First-principles data

We ran r2SCAN and r2SCAN+rVV10 on Bi3InSe6 (Cmc21) and found that its static dielectric constant is 131.0.
We ran r2SCAN and r2SCAN+rVV10 on Ba4BiPO (I4mm) and found that its static dielectric constant is 32.8.
When Mg5CdO6 (C2/m) is calculated with r²SCAN, the static dielectric constant is 12.6.
When Sr2Ca2Bi2Se (I4/mmm) is calculated with r2SCAN and r2SCAN+rVV10, the static dielectric constant is 41.3.
When KCl (Fm-3m) is measured, the static permittivity is 4.75 (298 K). We ran r2SCAN and r2SCAN+rVV10 on B2 KCl (Pm-3m) and found that its static dielectric constant is 6.5.
When Sr2ScGaO5 (Ima2) is calculated with r²SCAN, the static dielectric constant is 15.7.
When Ca2AlMoO6 (P21/c) is calculated with r2SCAN+U and HSE06, the static dielectric constant is 22.9.
When SrCaNiWO6 (Pc) is calculated with r2SCAN+U and HSE06, the static dielectric constant is 18.8.
We ran r²SCAN on NdSbO4 (P21/c) and found that its static dielectric constant is 14.9.
We ran r2SCAN+U and HSE06 on PdVO4 (I41md) and found that its static dielectric constant is 30.9.
We ran r2SCAN+U and HSE06 on CrTiF5 (C2/m) (remark: has imaginary modes) and found that its static dielectric constant is 5.5.
When NaCN2H (Pbcm) is calculated with r²SCAN, the static dielectric constant is 5.8.
We ran r²SCAN on LaBiO4 (P21/c) and found that its static dielectric constant is 18.4.
We ran r²SCAN on Ba2Zn3As2O2 (I4/mmm) and found that its static dielectric constant is 22.5.
When C3H12Li2N6O7S (C2/c) is calculated with r2SCAN and r2SCAN+rVV10, the static dielectric constant is 5.2.
We ran r²SCAN on RbGa3 (I-4m2) and found that its static dielectric constant is 28.8.